Calculated properties

H2 adsorbed on a full inhibitor layer of CF3COOH (bound by CF3COOH → C2O2F3* + ½ H2; 5.6 per nm²) on clean TiN(100) surface (1.78 nm² supercell) was studied in optB88-vdW//r²SCAN+rVV10 (remark: r2SCAN+rVV10 missed its lab check on layers' densities and losses), where its energy of molecular adsorption, with negative values meaning bound equals -0.06 eV. Bis(acetylacetonato)dioxomolybdenum adsorbed on a full inhibitor layer of butanethiol (bound by BuSH → C4H9S* + ½ H2; 6.1 per nm²) on bare W(110) surface (1.48 nm² supercell) was studied in optB88-vdW//r²SCAN+rVV10 (remark: not checked against measurements), where its energy of molecular adsorption, with negative values meaning bound equals -0.89 eV. The reaction AlH3(NMe3) → AlH2(NMe3)* + H* (AlH3(NMe3) = trihydrido(trimethylamine)aluminium) at a full inhibitor layer of aniline (bound by aniline → C6H6N* + ½ H2; 5.4 per nm²) on bare Cu(111) surface (1.48 nm² supercell) was studied in r²SCAN+rVV10 (remark: not checked against measurements; a lower path may exist; from a constrained structure, not a true saddle), where its energy of the transition state with respect to the separated reactants equals 3.65 eV and its ETS − EIS, with the adsorbed state as initial state (IS) equals 3.94 eV. Within HSE06-D3(BJ)//r²SCAN+rVV10, tetrakis(dimethylamido)hafnium adsorbed on a full inhibitor layer of (3-aminopropyl)triethoxysilane (bound by APTES → SiC9H22NO3* + H*; 1.7 per nm²) on amorphous Si₃N₄ with 4.3×10¹⁴ cm⁻² NH₂ and 4.3×10¹⁴ cm⁻² NH (1.16 nm² supercell) (remark: not checked against measurements; one patch of a glass that a learned potential made; the reference layer relaxed to a lower form; the slab has a lower form) is found to have an energy of molecular adsorption, with negative values meaning bound of -0.85 eV. Within transition-state theory on r²SCAN+rVV10, the reaction Mo(PhEt)2 → Mo(PhEt)* + PhEt (Mo(PhEt)2 = bis(ethylbenzene)molybdenum) on non-crystalline HfO₂ with 6.7 surface OH groups per square nanometer (10 Pa gas pressure, 1.19 nm² cell) (remark: this method missed its lab check on sticking probabilities; a lower path may exist; an approximate top, which may be no true saddle; crowded by its periodic images; its electronic state is in doubt; one patch of a glass that a learned potential made; the saddle covers only part of the step; with estimated vibrations) is found to have a log10 of the net rate per site in s⁻¹ at 150 °C, ignoring competing reactions of -12.7, a log10 of the net rate per site in s⁻¹ at 250 °C, ignoring competing reactions of -9.4, a log10 of the net rate per site in s⁻¹ at 350 °C, ignoring competing reactions of -8.2 and a log10 of the net rate per site in s⁻¹ at 450 °C, ignoring competing reactions of -7.3. Within optB88-vdW//r²SCAN+rVV10, the reaction InCp → C5H4In* + H* (by C-H scission; InCp = (cyclopentadienyl)indium) at a full inhibitor layer of butanethiol (bound by BuSH → C4H9S* + ½ H2; 5.9 per nm²), less one molecule per cell, on bare Mo(110) surface (1.54 nm² supercell) (remark: not checked against measurements) is found to have an energy change of reaction from isolated reactants to adsorbed products of -0.85 eV. The reaction [C2H3O2]* + CoCp(CO)2 → [C2H3O2]Co(C5H5)(CO)* + CO (CoCp(CO)2 = dicarbonyl(cyclopentadienyl)cobalt) at a full inhibitor layer of acetic acid (bound by AcOH + OH* → C2H3O2* + H2O; 3.4 per nm²), less one molecule per cell, on non-crystalline SiO₂ with 4.1 surface OH groups per square nanometer (10 Pa gas pressure, 1.45 nm² cell) was studied in transition-state theory on HSE06-D3(BJ)//r²SCAN+rVV10 (remark: not checked against measurements; an unconfirmed saddle; its electronic state is in doubt; one patch of a glass that a learned potential made; the slab has a lower form; with estimated vibrations), where its Arrhenius activation energy Ea with the adsorbed state as initial state, T = 250 °C equals 1.61 eV, its common logarithm of the forward reaction rate coefficient (per second, from the adsorbed state) at 250 °C equals -2.7, its common logarithm of the rate coefficient for the reverse process (per second) at 250 °C equals 11.1 and its log10 of the reactive sticking coefficient at 250 °C equals -14.5. Dimethylbis(methylcyclopentadienyl)hafnium adsorbed on a full inhibitor layer of butanethiol (bound by BuSH → C4H9S* + ½ H2; 5.7 per nm²) on bare Ru(0001) surface (1.57 nm² supercell) was studied in transition-state theory on r²SCAN+rVV10 (remark: not checked against measurements; with estimated vibrations), where its decadic logarithm of the molecular desorption rate constant in s⁻¹ at 150 °C equals 12.6. Within r²SCAN+rVV10, the reaction O-H* + Ru(tmm)(CO)3 → O-Ru(CO)3(tmm·H)* (Ru(tmm)(CO)3 = tricarbonyl(trimethylenemethane)ruthenium) at a full inhibitor layer of bis(dimethylamino)dimethylsilane (bound by SiMe2(NMe2)2 + H* → SiC4H12N* + C2H7N; 2.0 per nm²) on amorphous MoO₃ with an OH density of 4.1 nm⁻², as a model of native Mo oxide (1.46 nm² supercell) (remark: not checked against measurements; one patch of a glass that a learned potential made) is found to have an energy change of reaction from isolated reactants to adsorbed products of -0.11 eV. Within ωB97M-V//r²SCAN+rVV10, the reaction Mo(CO)6 → Mo(CO)5* + CO on GaN(0001) fully covered by OH and H₂O in a 3:1 ratio, one per top Ga site (1.05 nm² supercell) (remark: r2SCAN+rVV10 missed its lab check on barriers; the polar slab has an unscreened field; the slab has a lower form) is found to have an ETS − EIS, with the adsorbed state as initial state (IS) of 1.33 eV and an energy of the transition state with respect to the separated reactants of 0.89 eV. Within transition-state theory on rev-vdW-DF2//r²SCAN+rVV10 (no better than guessing on published processes), the initial uptake of hydridodimethylaluminium with no inhibitor on TiN(100) (bare) versus OH-terminated a-SiO₂ at 4.1 per nm² (gas-phase precursor at a pressure of 10 Pa) (remark: this method missed its lab check on sticking probabilities; first steps on ideal surfaces, not a film's selectivity; one patch of a glass that a learned potential made; the limits are for a further step that takes 1 s or no time; the slab has a lower form; this approach missed its lab check on selectivity; uptake on TiN(100) may be too high) is found to have a lower bound of log10 of the TiN(100)-to-SiO₂ uptake-rate ratio at 350 °C of -3.3 and an upper limit of the base-10 logarithm of the uptake rate on TiN(100) relative to SiO₂ at 350 °C of 0.0. Within transition-state theory on ωB97M-V//r²SCAN+rVV10, the reaction Hf(MeCp)2Me(OMe) → Hf(MeCp)2(OMe)* + Me* (with one of the surface's OH pulled off it and onto the Hf in the product's settled form, so that the unit has no bond to the surface; Hf(MeCp)2Me(OMe) = methoxo(methyl)bis(methylcyclopentadienyl)hafnium) on non-crystalline InGaZnO₄ with 6.9 surface OH groups per square nanometer (10 Pa gas pressure, 1.16 nm² cell) (remark: r2SCAN+rVV10 missed its lab check on sticking probabilities; one patch of a glass that a learned potential made; the slab has a lower form; with estimated vibrations) is found to have a common logarithm of the forward reaction rate coefficient (per second, from the adsorbed state) at 250 °C of 7.3. Within HSE06-D3(BJ)//r²SCAN+rVV10, the reaction Ge-H* + Ru(tmm)(CO)3 → Ge-Ru(CO)3(tmm·H)* (Ru(tmm)(CO)3 = tricarbonyl(trimethylenemethane)ruthenium) on Si0.5Ge0.5(100), with OH on each dimer's Si and H on its Ge, on alternate sides of the row (1.22 nm² cell) (remark: not checked against measurements; one random arrangement of the alloy) is found to have an energy change of reaction from isolated reactants to adsorbed products of -1.17 eV. Within RPBE//r²SCAN+rVV10, the reaction C4H7O* + H2 → butanal + H* at a full inhibitor layer of butanal (bound by butanal → C4H7O* + ½ H2; 6.1 per nm²) on bare Co(0001) surface (1.47 nm² supercell) (remark: r2SCAN+rVV10 missed its lab check on layers' densities and losses; the reference surface relaxed to a lower form; the surface rearranged as it relaxed) is found to have a reaction energy from the separated reactants to the separated products of -2.25 eV and a reaction energy including product desorption, relative to the separated reactants, with the surface annealed of -2.12 eV. Within transition-state theory on r²SCAN+rVV10, the reaction O-H* + MoCl5 → O-MoCl4* + HCl at a full inhibitor layer of FC6H4NH2 (bound by FC6H4NH2 + OH* → C6H5NF* + H2O; 3.6 per nm²) on non-crystalline Al₂O₃ with 7.2 surface OH groups per square nanometer (10 Pa gas pressure, 1.11 nm² cell) (remark: not checked against measurements; from a constrained structure, not a true saddle; one patch of a glass that a learned potential made; the adsorbed precursor is ionized, so this holds only at about one per cell; the slab has a lower form; with estimated vibrations) is found to have a base-10 logarithm of the Arrhenius A factor for reaction from the adsorbed precursor state in s⁻¹ at 400 °C of 10.3 and a common logarithm of the forward reaction rate coefficient (per second, from the adsorbed state) at 400 °C of -4.4. The reaction Si-H* + Ru(tmm)(CO)3 → Si-Ru(CO)3(tmm·H)* (Ru(tmm)(CO)3 = tricarbonyl(trimethylenemethane)ruthenium) at a full inhibitor layer of butanethiol (bound by BuSH + NH2* → C4H9S* + NH3; 3.4 per nm²) on NH₂/H-terminated Si(100)-(2×1) (one of each per dimer, all NH₂ on the same side of the dimer row) (1.18 nm² supercell) was studied in HSE06-D3(BJ)//r²SCAN+rVV10 (remark: not checked against measurements; an unconfirmed saddle), where its energy of the transition state with respect to the separated reactants equals 1.47 eV, its ETS − EIS, with the adsorbed state as initial state (IS) equals 1.95 eV and its shift of the transition-state energy by the inhibitor, inhibited less uninhibited surface, each at its best site equals 0.29 eV.